formula, space group, case, functional, theoretical lowest direct bandgap [eV], experiment
TiO₂(B), C2/m, (001) plane strained biaxially by -3%, GLLB-SC, 5.580, "unstrained TiO2 (anatase, I41/amd): smallest direct gap = 3.5 eV"
PbCdTe₂, P3m1, -, PBEsol0, 2.534, -
ordered Hf₀.₅Zr₀.₅S₂, P3̄m1, uniaxially strained by -4.5% along [11̄00], HSE06@PBE, 2.307, -
cubic SrTiO3, Pm-3m, +2% biaxial strain in the (111) plane, DFT (PBE), 1.961, "unstrained SrTiO3 (cubic perovskite, Pm-3m): smallest direct gap = 3.75 eV (Γ-Γ)"